Calculated properties

Formula	Space group	System	Theory	Remark	Result
single Mo adatom on 1 ML pseudomorphic Pt/Ru(0001)	-	-	transition-state theory on PBEsol with r2SCAN+rVV10's prefactor	not checked against measurements; the added element's arrangement is assumed	rate constant k_hop(25 °C) per path, easiest direction 1.7e+09 s⁻¹; rate constant k_hop(100 °C) per path, easiest direction 6.9e+09 s⁻¹; rate constant k_hop(250 °C) per path, easiest direction 3.4e+10 s⁻¹; rate constant k_hop(400 °C) per path, easiest direction 8.4e+10 s⁻¹
Ru at the Σ5 (310)[001] symmetric tilt grain boundary in bcc Mo	-	one solute atom per 0.78 nm²	r2SCAN meta-GGA	not checked against measurements	surface segregation energy from a substitutional site in bulk Mo, solute left at its as-cleaved site (negative if bound) -0.88 eV
amorphous In-Zn oxide (In:Zn = 1:3)	-	In atom (bonded to 5 O; 3.36 Å from the defect) at an O vacancy holding two H (charge 0; as two H on metals; the missing O was bonded to 1 In and 3 Zn; nearest metals Zn at 1.9 Å, Zn at 2.1 Å, Zn at 2.2 Å, In at 2.3 Å and Zn at 3.0 Å)	HSE06 on r2SCAN geometries	such values missed their lab check, which had only other elements; a learned potential made the glass	C_Q(¹¹⁵In) 146 MHz
non-crystalline In–Ga–Zn oxide with [In]:[Ga]:[Zn] = 1:4:1	-	Ga atom (bonded to 4 O; 3.25 Å from the defect) at an O vacancy holding two H (charge 0; as two H on metals; the missing O was bonded to 3 Ga; nearest metals Ga at 1.8 Å, Ga at 2.0 Å, Ga at 2.4 Å, Ga at 2.8 Å and Zn at 3.2 Å)	HSE06 on r2SCAN geometries	such values missed their lab check; a learned potential made the glass; the sign means little, as η is near 1	gallium-71 quadrupolar coupling C_Q -24.1 MHz
reaction Rh(acac)* + O* → Rh(CH3C(O)CHC(CH2)O)* + OH* on Rh(111)	-	acac: acetylacetonate	rev-vdW-DF2	the barrier may be too low, as DFT didn't follow the whole path	length of the breaking C-H bond in the transition state 1.86 Å; H-O bond length in the transition state (forming bond) 1.02 Å; ν_imag of the transition state (magnitude, slab frozen) 81 cm⁻¹; Bader charge on the adsorbate in the transition state (net) -0.67 e; ZPE correction to E_a,fwd -0.07 eV
tetraboron carbide	Cm, monoclinic	interstitial W atom (W(i)), in the growth that favours it most, with chemical potentials relative to the elements of -0.78 eV for W	r2SCAN with HSE06 band edges	a lower state may be missing; an unsure finite-size correction; not checked against measurements	formation energy in the +3 charge state with the Fermi level at the valence band maximum 5.77 eV; formation energy in the -4 charge state with the Fermi level at the valence band maximum 22.52 eV
alpha-aluminum(III) oxide	R-3c, rhombohedral	Hf dopant on an Al site (HfAl), in its lowest form at each charge	r2SCAN meta-GGA	not checked against measurements	ε(0/1−) − E_v 6.70 eV; d(E_T − E_V)/dp, 0/-1 level 36 meV/GPa; rate of change with pressure of E_C − E_T for the (0/-1) level 14 meV/GPa
gas-phase dissociative electron attachment e⁻ + HiPr-amd → CH3CHNHC(CH3)NCH(CH3)2 + CH3⁻	-	parent molecule: N,N'-diisopropylacetamidine	r2SCAN-D4//ωB97X-D3(BJ)	not checked against measurements	minimum energy thermochemically required for the reaction at 0 K 3.20 eV